Computed values

crystal; system; method; remark; result
bare silicon (001) surface with a 2×1 reconstruction; "band of the umbrella of SiH3 bonded to Si (mixed with the wag of SiH2 bonded to C and Si; one mode per cell) at the reacting site after the step Si2H6(g) → Si2H5* + H* (at the two atoms of one dimer (bare Si and bare C)), slab model with a cell area of 2.4 nm²"; PBEsol; the product may have lower forms; harmonic wavenumber 793 cm-1
hydroxylated (101) face of α-cristobalite SiO2 with 4.9 OH nm⁻² present as single silanols; "band of the skeletal bend at CH bonded to two C and Hf (mixed with the bend of CH bonded to two C and Hf; skeletal bend at HfH bonded to five C, N and O; the higher in wavenumber of 2 such; 2 modes per cell) at the reacting site after the step O-Hf(C5H5)(NMe2)2* → O-HfH(C5H5)(NMe2)* + MeN=CH2 (earlier: HfCp(NMe2)3 binds at O-H and loses NMe2 as HNMe2), slab model with a cell area of 1.6 nm²"; rev-vdW-DF2; "such values missed their lab check in r2SCAN+rVV10; the product may have lower forms"; harmonic wavenumber (intensity-weighted mean) 833 cm-1
beta-Si3N4; Mg–C complex (Mg_Si–C_Si), charge -2, C1 symmetry, local vibrational mode: the highest of 3 found about its light atoms, mainly a stretch of N-C; r²SCAN; further local modes may be missing; "harmonic wavenumber 1424 cm-1; harmonic wavenumber (¹³C in place of ¹²C at the defect's C) 1392 cm-1; harmonic wavenumber (¹⁵N in place of ¹⁴N at an N 1.32 Å from the defect's C) 1408 cm-1"